Calculated properties

DFT-PBEsol predicts that WMoO6 (Pmm2) (-2% biaxial strain in the (010) plane) has a unit-cell edge length a of 3.694 Å, a unit-cell parameter b of 7.550 Å, a c of 3.866 Å, a density ρ of 5.787 g/cm^3, a nearest-neighbor distance averaged over all atoms of 1.814 Å and a distance from molybdenum to the closest atom in its first coordination shell of 1.722 Å. DFT (r2SCAN) gives LiBiO3 (R-3) a unit-cell edge length a of 5.457 Å, a c of 14.46 Å, a density ρ of 7.050 g/cm^3 and a nearest-neighbor distance averaged over all atoms of 2.089 Å. DFT-PBEsol predicts that WMoO5 (Amm2) has a unit-cell edge length a of 3.786 Å, a unit-cell parameter b of 3.740 Å, a c of 12.96 Å, a density ρ of 6.512 g/cm^3 and a nearest-neighbor distance averaged over all atoms of 1.898 Å. DFT-PBE predicts that hcp Al has a unit-cell edge length a of 2.855 Å, a c of 4.701 Å, a density ρ of 2.701 g/cm^3, a nearest-neighbor distance averaged over all atoms of 2.855 Å and a minimum nearest-neighbour distance for Al of 2.855 Å. Experiment gives Al (fcc, Fm-3m) a density of 2.7 g/cm³. DFT-PBE predicts that an atomically thin sheet of Sn3Se5S has a unit-cell edge length a of 6.640 Å, a nearest-neighbor distance averaged over all atoms of 2.682 Å, a thickness t measured between outermost atomic centres of 3.204 Å, a distance from selenium to the closest atom in its first coordination shell of 2.725 Å and a maximum first-shell Se–neighbour separation r_max of 2.745 Å. DFT-PBE gives Sr3Ru2SnO9 (P4/mmm) a unit-cell edge length a of 4.019 Å, a c of 12.07 Å, a density ρ of 6.196 g/cm^3, a nearest-neighbor distance averaged over all atoms of 2.155 Å, a distance from ruthenium to the closest atom in its first coordination shell of 1.957 Å and a maximum first-shell Ru–neighbour separation r_max of 2.010 Å. PBE+U predicts that AgNiHf2F11 (C2/m) has a unit-cell edge length a of 9.255 Å, a unit-cell parameter b of 6.880 Å, a c of 7.757 Å and a conventional unit-cell parameter β of 115.5 °. DFT-PBEsol predicts that SnGe2N4 (Imma) (-1% biaxial strain in the (001) plane) has a unit-cell edge length a of 5.950 Å, a unit-cell parameter b of 5.990 Å, a c of 8.577 Å, a density ρ of 6.954 g/cm^3, a nearest-neighbor distance averaged over all atoms of 1.954 Å and a distance from nitrogen to the closest atom in its first coordination shell of 1.880 Å. DFT-PBEsol predicts that HfNiSi2 (Pmn2_1) (+0.75% biaxial strain in the (001) plane) has a unit-cell edge length a of 3.859 Å, a unit-cell parameter b of 5.658 Å, a c of 5.098 Å, a density ρ of 8.753 g/cm^3, a nearest-neighbor distance averaged over all atoms of 2.446 Å and a distance from nickel to the closest atom in its first coordination shell of 2.364 Å. PBE+D3(BJ) gives TiSn2S3Se3 (P3m1) (+1.6% biaxial strain in the (0001) plane) a unit-cell edge length a of 3.716 Å, a c of 17.30 Å, a density ρ of 4.963 g/cm^3, a nearest-neighbor distance averaged over all atoms of 2.592 Å, a distance from sulfur to the closest atom in its first coordination shell of 2.458 Å and a maximum first-shell S–neighbour separation r_max of 2.602 Å. DFT (r2SCAN) gives Zr3NbC4 (R-3m) (+1% biaxial strain in the (0001) plane) a unit-cell edge length a of 3.319 Å, a c of 32.09 Å, a density ρ of 6.748 g/cm^3, a nearest-neighbor distance averaged over all atoms of 2.324 Å, a distance from carbon to the closest atom in its first coordination shell of 2.287 Å and a maximum first-shell C–neighbour separation r_max of 2.364 Å. DFT-PBE predicts that Rb4CuAsBr3 (P-6m2) has a unit-cell edge length a of 10.15 Å, a c of 4.407 Å, a density ρ of 3.039 g/cm^3 and a nearest-neighbor distance averaged over all atoms of 3.186 Å. DFT-PBE predicts that Cd2SeTe (P3m1) has a unit-cell edge length a of 4.535 Å, a c of 7.424 Å, a density ρ of 5.417 g/cm^3 and a nearest-neighbor distance averaged over all atoms of 2.734 Å. DFT-PBE predicts that ZrGeSi2O8 (P2/m) (+2% biaxial strain in the (100) plane) has a unit-cell edge length a of 4.377 Å, a unit-cell parameter b of 2.947 Å, a c of 9.181 Å, a density ρ of 4.880 g/cm^3, a nearest-neighbor distance averaged over all atoms of 1.858 Å and a distance from silicon to the closest atom in its first coordination shell of 1.798 Å. PBE+D3(BJ) predicts that rhombohedral MoS2 (-1% uniaxial strain along [0001]) has a unit-cell edge length a of 3.154 Å, a c of 17.78 Å, a density ρ of 5.207 g/cm^3, a nearest-neighbor distance averaged over all atoms of 2.398 Å, a distance from sulfur to the closest atom in its first coordination shell of 2.398 Å and a maximum first-shell S–neighbour separation r_max of 2.399 Å. Experiment gives unstrained MoS2 (3R, R3m) a density of 5.0098 g/cm³ (single crystal). Experiment gives unstrained MoS2 (molybdenite-3R, R3m) a = 3.16, c = 18.45 Å. DFT-PBE gives Rb3Na2Br5 (I4/mmm) (+3% biaxial strain in the (001) plane) a unit-cell edge length a of 4.916 Å, a c of 32.79 Å, a density ρ of 2.941 g/cm^3, a nearest-neighbor distance averaged over all atoms of 3.189 Å, a distance from rubidium to the closest atom in its first coordination shell of 3.272 Å and a maximum first-shell Rb–neighbour separation r_max of 3.554 Å. PBE+D3(BJ) predicts that In3GaSe2S2 (P3m1) has a unit-cell edge length a of 3.885 Å, a c of 16.31 Å, a density ρ of 4.956 g/cm^3, a nearest-neighbor distance averaged over all atoms of 2.552 Å, a distance from selenium to the closest atom in its first coordination shell of 2.513 Å and a maximum first-shell Se–neighbour separation r_max of 2.627 Å. DFT (r2SCAN) gives Mg2TlAl (F-43m) a unit-cell edge length a of 7.097 Å, a density ρ of 5.202 g/cm^3 and a nearest-neighbor distance averaged over all atoms of 3.073 Å. DFT (LDA) predicts that Ni3Sn2Sb2 (Cm) (-2% biaxial strain in the (001) plane) has a unit-cell edge length a of 11.79 Å, a unit-cell parameter b of 3.912 Å, a c of 5.312 Å, a density ρ of 9.152 g/cm^3, a nearest-neighbor distance averaged over all atoms of 2.519 Å and a distance from tin to the closest atom in its first coordination shell of 2.469 Å. DFT-PBEsol predicts that Ba2ZrTiO6 (Fm-3m) (started as Fm-3m) has a unit-cell edge length a of 8.154 Å, a density ρ of 6.246 g/cm^3, a nearest-neighbor distance averaged over all atoms of 2.174 Å and a minimum nearest-neighbour distance for Ti of 1.983 Å. DFT-PBEsol predicts that Fe3Co2Ni (P4/mmm) has a unit-cell edge length a of 2.851 Å, a c of 8.197 Å, a density ρ of 8.579 g/cm^3, a nearest-neighbor distance averaged over all atoms of 2.430 Å, a distance from cobalt to the closest atom in its first coordination shell of 2.426 Å and a maximum first-shell Co–neighbour separation r_max of 2.851 Å. rev-vdW-DF2 gives Mn4SeTe3 (P4mm) (-0.5% biaxial strain in the (001) plane) a unit-cell edge length a of 4.043 Å, a c of 12.11 Å, a density ρ of 5.717 g/cm^3, a nearest-neighbor distance averaged over all atoms of 2.584 Å, a distance from tellurium to the closest atom in its first coordination shell of 2.650 Å and a maximum first-shell Te–neighbour separation r_max of 2.653 Å. DFT-PBEsol gives W2Rh2C (R-3m) (-1.5% biaxial strain in the (0001) plane) a unit-cell edge length a of 2.800 Å, a c of 27.85 Å, a density ρ of 15.42 g/cm^3, a nearest-neighbor distance averaged over all atoms of 2.340 Å, a distance from carbon to the closest atom in its first coordination shell of 2.122 Å and a maximum first-shell C–neighbour separation r_max of 2.122 Å. DFT-PBE predicts that NbZrCrN3 (I4mm) has a unit-cell edge length a of 3.142 Å, a c of 13.20 Å, a density ρ of 7.091 g/cm^3, a nearest-neighbor distance averaged over all atoms of 2.090 Å, a distance from zirconium to the closest atom in its first coordination shell of 2.117 Å and a maximum first-shell Zr–neighbour separation r_max of 2.326 Å. rVV10 gives GeBiSb3Te7 (P3m1) a unit-cell edge length a of 4.397 Å, a c of 24.02 Å, a density ρ of 6.356 g/cm^3 and a nearest-neighbor distance averaged over all atoms of 3.084 Å. PBE+D3(BJ) gives CuZnCl4 (P-4m2) a unit-cell edge length a of 3.640 Å, a c of 10.58 Å, a density ρ of 3.208 g/cm^3, a nearest-neighbor distance averaged over all atoms of 2.265 Å, a distance from copper to the closest atom in its first coordination shell of 2.244 Å and a maximum first-shell Cu–neighbour separation r_max of 2.244 Å. PBE+U predicts that GdPdIn4 (P2_1/m) has a unit-cell edge length a of 4.526 Å, a unit-cell parameter b of 7.524 Å, a c of 8.683 Å and a conventional unit-cell parameter β of 104.7 °. DFT-PBEsol gives Ru5CuAl6 (Cmmm) (-3.6% uniaxial strain along [001]) a unit-cell edge length a of 6.025 Å, a unit-cell parameter b of 17.87 Å, a c of 2.894 Å, a density ρ of 7.789 g/cm^3, a nearest-neighbor distance averaged over all atoms of 2.542 Å and a distance from aluminum to the closest atom in its first coordination shell of 2.530 Å. DFT-PBE predicts that LaLuTa2O8 (C2) (-1% biaxial strain in the (001) plane) has a unit-cell edge length a of 7.032 Å, a unit-cell parameter b of 11.10 Å, a c of 5.121 Å, a density ρ of 8.641 g/cm^3, a nearest-neighbor distance averaged over all atoms of 1.984 Å and a distance from oxygen to the closest atom in its first coordination shell of 1.871 Å. DFT-PBEsol gives Sc2InAl2N5 (R-3m) (+4.5% biaxial strain in the (0001) plane) a unit-cell edge length a of 3.215 Å, a c of 37.06 Å, a density ρ of 4.935 g/cm^3, a nearest-neighbor distance averaged over all atoms of 2.204 Å, a distance from indium to the closest atom in its first coordination shell of 2.333 Å and a maximum first-shell In–neighbour separation r_max of 2.333 Å. DFT-PBE predicts that Hf2Zr3N5 (R-3m) (-3% biaxial strain in the (0001) plane) has a unit-cell edge length a of 3.136 Å, a c of 40.65 Å, a density ρ of 10.08 g/cm^3, a nearest-neighbor distance averaged over all atoms of 2.247 Å, a distance from zirconium to the closest atom in its first coordination shell of 2.264 Å and a maximum first-shell Zr–neighbour separation r_max of 2.298 Å. DFT-PBE gives NbCoSi (Pnma) a unit-cell edge length a of 6.253 Å, a unit-cell parameter b of 3.658 Å and a c of 7.072 Å.